{"formula": "4H-SiC", "case": "Ru_i defect, spin-polarized, total moment 0 μB at charge state +2 and 1 μB at charge state +1", "xc": "r2SCAN + one-dimensional multiphonon theory with HSE06 coupling", "remark": "the carrier changes its orbital on the way; other routes probably dominate; such values missed their lab check badly, and real capture can be far faster", "hole capture cross section by direct multiphonon emission at 300 K for the defect in charge state +1 [cm²]": 5.2e-24}
{"formula": "antiferrodistortive SrTiO3", "case": "Hg_Ti defect, spin-polarized, total moment 0 μB at charge state +2 and 1 μB at charge state +1", "xc": "HISS + one-dimensional multiphonon theory with HSE06 coupling", "remark": "one charge is never the lowest (negative U); depends on the cell's size; may include a distortion of the host itself; other routes probably dominate; such values missed their lab check badly, and real capture can be far faster", "direct multiphonon electron capture cross-section at 300 K, charge state +2 [cm²]": 1.1e-17, "hole capture cross section by direct multiphonon emission at 300 K for the defect in charge state +1 [cm²]": 6.7e-18}
{"formula": "ZnO", "case": "Au_Zn defect, spin-polarized, total moment 1 μB at charge state 0 and 0 μB at charge state -1", "xc": "DD-r2SCAN + one-dimensional multiphonon theory with HSE06 coupling", "remark": "such values missed their lab check badly, and real capture can be far faster", "direct multiphonon electron capture cross-section at 300 K, charge state 0 [cm²]": 6.8e-15}
{"formula": "beta-Si3N4", "case": "nearest-neighbor C_Si–Ti_Si pair, total magnetic moment 0 μB for q = -2 and 1 μB for q = -3, metastable configuration at q = -2", "xc": "HSE06 + one-dimensional multiphonon theory", "remark": "it has rearranged away from the named sites; the repulsion is overstated; such values missed their lab check badly, and real capture can be far faster", "direct multiphonon electron capture cross-section at 300 K, charge state -2 [cm²]": 3.2e-22, "direct multiphonon electron capture cross-section at 150 K, charge state -2 [cm²]": 8.6e-24, "direct multiphonon electron capture cross-section at 450 K, charge state -2 [cm²]": 2e-21, "electron capture coefficient Cn at 300 K by direct multiphonon capture, initial charge state -2 [cm³/s]": 4.4e-15, "thermal activation energy of σn near 300 K, electron capture at q = -2 [eV]": 0.12}
{"formula": "GaN", "case": "nearest-neighbor S_N–V_Ga pair, total magnetic moment 3 μB for q = +1 and 2 μB for q = 0, metastable configuration at q = 0", "xc": "HSE06 + one-dimensional multiphonon theory", "remark": "the spin is unsure; the carrier changes its orbital on the way; from an extrapolated curve; other routes probably dominate; such values missed their lab check badly, and real capture can be far faster", "direct multiphonon electron capture cross-section at 300 K, charge state +1 [cm²]": 1.7e-23, "direct multiphonon electron capture cross-section at 150 K, charge state +1 [cm²]": 3.2e-24, "direct multiphonon electron capture cross-section at 450 K, charge state +1 [cm²]": 1.4e-22, "electron capture coefficient Cn at 300 K by direct multiphonon capture, initial charge state +1 [cm³/s]": 4.5e-16, "thermal activation energy of σn near 300 K, electron capture at q = +1 [eV]": 0.11}
{"formula": "AlN", "case": "Co_Al defect, spin-polarized, total moment 3 μB at charge state -1 and 2 μB at charge state -2", "xc": "DD-r2SCAN + one-dimensional multiphonon theory with HSE06 coupling", "remark": "a real capture probably passes through an excited state; such values missed their lab check badly, and real capture can be far faster", "direct multiphonon electron capture cross-section at 300 K, charge state -1 [cm²]": 3.3e-18}
{"formula": "monoclinic Ga2O3", "case": "Mo_Ga defect, Ga site, CN = 4 (O), d_avg = 1.84 Å, M = 0 μB (q = +3), 1 μB (q = +2), metastable at q = +2", "xc": "HSE06 + one-dimensional multiphonon theory", "remark": "other routes probably dominate; such values missed their lab check badly, and real capture can be far faster", "direct multiphonon electron capture cross-section at 300 K, charge state +3 [cm²]": 5.7e-17, "direct multiphonon electron capture cross-section at 150 K, charge state +3 [cm²]": 2e-17, "direct multiphonon electron capture cross-section at 450 K, charge state +3 [cm²]": 1.9e-16, "electron capture coefficient Cn at 300 K by direct multiphonon capture, initial charge state +3 [cm³/s]": 1.3e-09, "thermal activation energy of σn near 300 K, electron capture at q = +3 [eV]": 0.07}
{"formula": "CuAu-I ordered In0.5Ga0.5As", "sg": "P-4m2, no. 115", "case": "Ag_Ga defect, spin-polarized, total moment 0 μB at charge state 0 and 1 μB at charge state -1", "xc": "DD-r2SCAN + one-dimensional multiphonon theory with HSE06 coupling", "remark": "the spin is unsure; other routes probably dominate; depends on where the coupling is taken; such values missed their lab check badly, and real capture can be far faster", "hole capture cross section by direct multiphonon emission at 300 K for the defect in charge state -1 [cm²]": 2.2e-17}
{"formula": "ordered Hf0.5Zr0.5O2", "sg": "Pc, no. 7", "case": "nearest-neighbor V_O–H_i pair, O site, 2 Hf + 1 Zr neighbours at a mean 2.11 Å, net moment 1 μB at charge +2 and 0 μB at charge +1, metastable form at charge +1", "xc": "DD-r2SCAN + one-dimensional multiphonon theory with HSE06 coupling", "remark": "one charge is never the lowest (negative U); the pair isn't bound at some charges; from an extrapolated curve; other routes probably dominate; such values missed their lab check badly, and real capture can be far faster", "direct multiphonon electron capture cross-section at 300 K, charge state +2 [cm²]": 4.6e-16}
{"formula": "α-Al2O3", "case": "Si_Al defect, total magnetic moment 1 μB for q = 0 and 0 μB for q = -1, metastable configuration at q = -1", "xc": "HSE06 + one-dimensional multiphonon theory", "remark": "one charge is never the lowest (negative U); near or past the s-wave limit, so it only shows fast capture; such values missed their lab check badly, and real capture can be far faster", "direct multiphonon electron capture cross-section at 300 K, charge state 0 [cm²]": 6.4e-14, "direct multiphonon electron capture cross-section at 150 K, charge state 0 [cm²]": 9e-14, "direct multiphonon electron capture cross-section at 450 K, charge state 0 [cm²]": 5.1e-14, "electron capture coefficient Cn at 300 K by direct multiphonon capture, initial charge state 0 [cm³/s]": 1.2e-06, "thermal activation energy of σn near 300 K, electron capture at q = 0 [eV]": -0.01}
{"formula": "h-BN", "sg": "P6_3/mmc, no. 194", "case": "O_N defect, spin-polarized, total moment 0 μB at charge state +1 and 1 μB at charge state 0", "xc": "r2SCAN + one-dimensional multiphonon theory with HSE06 coupling", "remark": "other routes probably dominate; such values missed their lab check badly, and real capture can be far faster", "hole capture cross section by direct multiphonon emission at 300 K for the defect in charge state 0 [cm²]": 2.4e-24}
{"formula": "Si", "case": "nearest-neighbor B_Si–Pt_Si pair, spin-polarized, total moment 0 μB at charge state +1 and 1 μB at charge state 0", "xc": "HISS + one-dimensional multiphonon theory with HSE06 coupling", "remark": "other routes probably dominate; such values missed their lab check badly, and real capture can be far faster", "hole capture cross section by direct multiphonon emission at 300 K for the defect in charge state 0 [cm²]": 5.7e-17}
{"formula": "m-HfO2", "case": "nearest-neighbor Ta_Hf–H_i pair, total magnetic moment 1 μB for q = +1 and 0 μB for q = 0, metastable configuration at q = +1", "xc": "HSE06 + one-dimensional multiphonon theory", "remark": "one charge is never the lowest (negative U); a lower electronic state was found; one vibration describes it poorly; the host also self-traps holes; such values missed their lab check badly, and real capture can be far faster", "hole capture cross section by direct multiphonon emission at 300 K for the defect in charge state 0 [cm²]": 1e-17, "hole capture cross section by direct multiphonon emission at 150 K for the defect in charge state 0 [cm²]": 1.1e-17, "hole capture cross section by direct multiphonon emission at 450 K for the defect in charge state 0 [cm²]": 1.4e-17, "hole trapping coefficient at 300 K via direct multiphonon emission, trap charge state 0 prior to capture [cm³/s]": 6.9e-11, "Ea of the hole-capture cross-section σp(T) around 300 K (initial charge state q = 0) [eV]": 0.01}
{"formula": "InP", "case": "In_P defect, spin-polarized, total moment 3 μB at charge state +1 and 2 μB at charge state 0", "xc": "HISS + one-dimensional multiphonon theory with HSE06 coupling", "remark": "such values missed their lab check badly, and real capture can be far faster", "hole capture cross section by direct multiphonon emission at 300 K for the defect in charge state 0 [cm²]": 4.4e-19}
{"formula": "MgO", "sg": "Fm-3m", "case": "interstitial H, net spin 1 μB at charge 0 and 0 μB at charge -1", "xc": "HISS + one-dimensional multiphonon theory with HSE06 coupling", "remark": "one charge is never the lowest (negative U); such values missed their lab check badly, and real capture can be far faster", "direct multiphonon electron capture cross-section at 300 K, charge state 0 [cm²]": 1.7e-14}
{"formula": "anatase TiO2", "sg": "I41/amd", "case": "Bi on Ti's site, net spin 1 μB at charge 0 and 0 μB at charge -1", "xc": "HISS + one-dimensional multiphonon theory with HSE06 coupling", "remark": "one charge is never the lowest (negative U); the host also self-traps holes; other routes probably dominate; such values missed their lab check badly, and real capture can be far faster", "hole capture cross section by direct multiphonon emission at 300 K for the defect in charge state -1 [cm²]": 1.4e-24}